Calculated properties

compound & symmetry & system & functional & remark & ⁹¹Zr anisotropic hyperfine coupling constant b (A∥ = a + 2b) [MHz] \\
\hline
monoclinic ZrO$_2$ & No. 14 & Hf incorporated on the Zr sublattice adjacent to Ti incorporated on the Zr sublattice, charge -1, spin 1/2, about C1 symmetry, nucleus: Zr with 7 O at 2.06 to 2.29 Å, 3.43 Å from the atom with the most spin & HSE06 hybrid DFT & hardly checked against measurements for such a metal; the isotropic part lacks core polarization & -0.28 \\